Calculated properties

alpha-alumina (space group R-3c), Si_Al-Zr_Al complex, charge -1, spin 1/2, about C1 symmetry, nucleus: O with 1 Si at 1.75 Å and 3 Al at 1.87 to 2.13 Å, 3.58 Å from the atom with the most spin by PBEsol on HSE06 geometries (remark: this charge is never the stable one) => Fermi contact hyperfine coupling a_iso of ¹⁷O -22.5 MHz, ¹⁷O anisotropic hfi parameter (A∥ − a)/2 -0.92 MHz, ¹⁷O quadrupolar coupling constant C_Q 2.65 MHz, site spin magnetisation (Voronoi-cell integration) 0.011 electrons
monoclinic zirconia, Nb_Zr-V_O complex, charge +2, spin 1/2, on the O site with 3 Zr at a mean 2.09 Å, about C1 symmetry, nucleus: O with 1 Nb at 1.93 Å and 2 Zr at 2.18 to 2.24 Å, 1.93 Å from the atom with the most spin by DD-PBE0 on HSE06 geometries => Fermi contact hyperfine coupling a_iso of ¹⁷O 2.92 MHz, ¹⁷O anisotropic hfi parameter (A∥ − a)/2 -3.08 MHz, site spin magnetisation (Voronoi-cell integration) 0.017 electrons
monoclinic hafnium oxide, In_Hf-Nb_Hf complex, charge -1, spin 1/2, about C1 symmetry, nucleus: O with 3 Hf at 2.15 to 2.26 Å and 1 Nb at 2.16 Å, 2.16 Å from the atom with the most spin by PBEsol on HSE06 geometries => Fermi contact hyperfine coupling a_iso of ¹⁷O 2.25 MHz, ¹⁷O anisotropic hfi parameter (A∥ − a)/2 -4.07 MHz, ¹⁷O quadrupolar coupling constant C_Q -1.03 MHz, site spin magnetisation (Voronoi-cell integration) 0.040 electrons